First-principles data

At the r²SCAN+rVV10 level, hexagonal ZnO(11-20)/TiO₂(112) (I4₁/amd) shows an ideal work of separation of 1.57 J/m2, a shortest interfacial contact distance of 1.90 angstrom and an interfacial dipole energy of -1.26 eV.
According to r²SCAN+rVV10 with HSE06 band edges, F-43m YPtSb(110) on F-43m GaAs(110) has a valence-band offset (YPtSb minus GaAs) of 0.893 eV and a conduction-band offset (YPtSb minus GaAs) of 0.230 eV.
According to r²SCAN+rVV10, Fm-3m Au(111) on I4mm BaSrTi2O6(100) [perovskite (110)], fit 3 has a shortest interfacial contact distance of 2.32 angstrom and an interfacial dipole energy of 1.15 eV.
According to r²SCAN+rVV10, P42/mnm GeO2(110) on P-4m2 InGaAs2(100) [zincblende (110)], fit 2 has an ideal work of separation of 0.677 J/m2, a shortest interfacial contact distance of 2.20 angstrom and an interfacial dipole energy of 1.43 eV.
According to r²SCAN+rVV10, tetragonal Sr₄P₂O(110)/cubic PbSe(110), fit 2 has an ideal work of separation of 0.981 J/m2, a shortest interfacial contact distance of 2.33 angstrom and an interfacial dipole energy of -2.36 eV.
According to r²SCAN+rVV10, R-3m Bi(0001) on Pn-3m SiC2N4(111) has a shortest interfacial contact distance of 2.38 angstrom.
At the r²SCAN+rVV10 with HSE06 band edges level, a film of rhombohedral YI₃(0001) on fluorite CaF₂(111) shows a valence-band offset (YI₃ minus CaF₂) of 2.78 eV and a conduction-band offset (YI₃ minus CaF₂) of -3.34 eV.
At the r²SCAN+rVV10 level, P-3m1 BaMg2P2(10-11) on F-43m InP(110) shows an ideal work of separation of 0.607 J/m2, a shortest interfacial contact distance of 2.47 angstrom and an interfacial dipole energy of -1.56 eV.
At the r²SCAN+rVV10 with HSE06 band edges level, the TiSe₂–1L-MoSSe (Se side down) interface (remark: this method failed a lab check: a barrier's change between two contacts, against spectra) shows a Schottky barrier to the conduction band of 1.68 eV and a Schottky barrier to the valence band of 0.266 eV.
According to HSE06 with r²SCAN's spin-orbit shift, 1L-MoSeS/1L-WTeS has a theoretical Eg(WTeS) of 1.65 eV and a theoretical Eg(MoSeS) of 1.94 eV.
According to r²SCAN+rVV10 with HSE06 band edges, a film of Ruddlesden-Popper Ba₂ZrS₄(001) on orthorhombic SrCaSn(100) has a valence-band offset (Ba₂ZrS₄ minus SrCaSn) of -2.10 eV and a conduction-band offset (Ba₂ZrS₄ minus SrCaSn) of -1.36 eV.
According to r²SCAN+rVV10 with HSE06 band edges, a film of tetragonal AgInSe₂(101) on trigonal La₂O₂Se(0001), fit 2 has a valence-band offset (AgInSe₂ minus La₂O₂Se) of 0.226 eV and a conduction-band offset (AgInSe₂ minus La₂O₂Se) of -2.15 eV.
At the r²SCAN+rVV10 level, fcc Au(110)/tetragonal CdGeAs₂(110) (remark: this method failed a lab check: work of separation) shows an ideal work of separation of 1.45 J/m2.
At the r²SCAN+rVV10 with HSE06 band edges level, a cubic NdSe(100)/monoclinic Pb₂O₃(10-1) stack (remark: this method failed a lab check: a barrier's change between two metals on one substrate; 4f levels left out) shows a Schottky barrier to the conduction band of 0.122 eV and a Schottky barrier to the valence band of 1.87 eV.
According to r²SCAN+rVV10, Fm-3m LaTe(100) on I4/mmm Ba2HfS4(001) (remark: this method failed a lab check: work of separation) has an ideal work of separation of 0.523 J/m2.
According to r²SCAN+rVV10 with HSE06 band edges, a film of chalcopyrite CuBS₂(110) on monoclinic XeF₃(10-1) has a valence-band offset (CuBS₂ minus XeF₃) of 2.00 eV and a conduction-band offset (CuBS₂ minus XeF₃) of 0.501 eV.